CrAsO4 [P-421m] by r2SCAN+U => largest atomic moment 2.38 μB, magnetisation 0.00 T, lead of parallel spins over the best other order -19 meV per magnetic atom
CaZrGeO5 [P-1] by HSE06 => theoretical band gap 5.67 eV
Fe4Mo2O13 [P-1] by r2SCAN => volume 13.0 Å³/atom
NbBr2Cl3 [P63/mmc] by optB86b-vdW => magnetic moment 0.00 μB/atom
LiBa2SrN [Cmcm] by r2SCAN+rVV10 => formation energy -0.40 eV/atom
NaAgWO4 [P4122] by HSE06 => formation energy -1.71 eV/atom
Bi2CoFeO6 [Cm] by r2SCAN+U => formation energy -1.39 eV/atom
Ag2CO3 [Cmcm] by HSE06 => theoretical least direct gap 2.69 eV